PET-OMat-S (machine-learned potential) run on Hg5Sn3 (space group P4/mmm) (remark: without LO-TO splitting) finished: highest phonon wavenumber at q = 0 (without LO–TO splitting) = 86 cm⁻¹